Calculated properties

ordered Hf0.5Ti0.5S2 in C2/m, 2D form, 2 layers
functional: r²SCAN+rVV10
electron affinity: 5.75 eV

Mg2MnI6, neutral Mg vacancy in a sheet, 36-atom cell
functional: HISS
electron affinity: 6.67 eV

Ca2GaGeAs (010) in P2_1/m, 8.3 Å film
functional: HSE12
electron affinity: 3.50 eV

Sr2FeO3 (010) in Immm, 7.6 Å film
functional: DFT (r2SCAN)
electron affinity: 1.67 eV

ScAgF4 (110) in P2_1/c, 9.7 Å film
functional: hybrid DFT (HSE06)
electron affinity: 3.40 eV

BaTiF6, film, in (11-20) orientation,, about 7 Å thick
functional: DFT (LDA)
electron affinity: 4.70 eV

RbAlSbH in R3m, (11-20) surface, 13.1 Å film
functional: r²SCAN+SOC
electron affinity: 2.43 eV

ZnTa2O6 (100) in Imm2, 11.3 Å film
functional: DFT (r2SCAN)
electron affinity: 3.10 eV

Ca2ScBiO6 in P21/c, (010) surface, 8.6 Å film
functional: MS1
electron affinity: 4.42 eV

scheelite-type LuVO4 (101) in I4_1/a, 13.5 Å film
functional: DFT-PBEsol
electron affinity: 3.38 eV

HfMnO4 (010) in P2/c, 15.4 Å film
functional: DFT (r2SCAN)
remark: not the ground state
electron affinity: 6.23 eV

Cs3TaO4 (100) in I-42m, 12.2 Å film
functional: r²SCAN+D3(BJ)-ATM
electron affinity: 1.08 eV

Fr2VOF5 (100) in I4mm, 6.3 Å film
functional: r²SCAN+rVV10
electron affinity: 4.20 eV

ordered Hg0.25Zn0.75Te (010) in Cm, 8.7 Å film
functional: DFT-PBEsol
electron affinity: 3.72 eV

K2SiH6 in P-3m1, (11-20) surface, 7.9 Å film
functional: DFT (LDA)
electron affinity: 2.58 eV

MgCd2Se2Te (11-20) in P3m1, 8.7 Å film
functional: DFT (r2SCAN)
electron affinity: 3.80 eV

Cs3Cl2Br in P-3m1, (11-20) surface, 12.4 Å film
functional: HISS
electron affinity: 1.05 eV

Be3ZnO4 in I-42m, (100) surface, 6.0 Å film
functional: DFT-PBEsol
electron affinity: 6.43 eV

Sn2PtSe6 in R-3, 2D form, 1 layer
functional: DFT (LDA)
electron affinity: 4.84 eV

B4PAs2Sb in R3m, (11-20) surface, 8.5 Å film
functional: r²SCAN+rVV10
electron affinity: 4.73 eV

Sn2BiSbTe5 (010) in Cm, 9.3 Å film
functional: DFT (r2SCAN)
electron affinity: 4.39 eV

In3GaP4 in I-42m, (100) surface, 5.8 Å film
functional: DFT (r2SCAN)
electron affinity: 4.21 eV

BeZnSe2 (010) in Pmc2_1, 6.6 Å film
functional: DFT (LDA)
electron affinity: 3.58 eV

PbZnO2 in P4mm, 2D form, 1 layer
functional: rev-vdW-DF2
remark: doubtful
electron affinity: 3.81 eV